DFT results

Compound  Space group  System  Theory  Remark  Result
Nb1 Si4 Ta1 Ti2  Pmmm, No. 47  -  PBEsol  -  density of states within about 0.4 eV of the Fermi level 0.512 states/eV per atom
scandium monophosphide (ScP)  P6₃/mmc, No. 194  (11-20) face, 9.2 Å thick layer  PBEsol  -  mean distance to the nearest neighbour 2.556 Å; distance between the film's outermost nuclei 7.569 Å; shortest distance between two atoms 2.518 Å
caesium iodide (CsI)  -  (001) thin film, about 12 Å thick, with potassium in place of the outermost cesium  HSE06@PBE  -  theoretical band gap 4.44 eV
Ge4 Si5 Sn3  P3m1, No. 156  neutral Ge-on-Sn antisite (site 3 of 3), 36-site supercell, all Δμ = 0 relative to the elemental phases  PBE  -  formation energy -0.32 eV
Mo1 S4 Sn1  Pmmn, No. 59  -  r2SCAN+rVV10  doubtful: it includes the strain energy of another functional's geometry  formation energy -0.46 eV/atom
C1 N1 Ti2  R-3m, No. 166  neutral C-on-N antisite, 28 atoms/cell  PBE  -  density of states within about 0.4 eV of the Fermi level 0.298 states/eV per atom
Be2Ir4GaAl  R-3m  Si substituting for Al, 1 in 4  PBEsol  -  substitution energy -0.44 eV
Al2 Li1 Rh1  I4/mmm, No. 139  neutral Al-on-Li antisite, +2% biaxial strain in the (001) plane, 32-atom supercell  r2SCAN  -  density of states within about 0.4 eV of the Fermi level 0.335 states/eV per atom